First-principles data

Formula	Space group	Theory	Cell volume per atom [Å^3/atom]
Ta₄NiGa	P4/mcc	r2SCAN	16
CdH₂P₂O₇	C2/c	r2SCAN	11
Ba₂RhAu	Amm2	r2SCAN	31
PdV₂O₆	C2/m	r2SCAN	11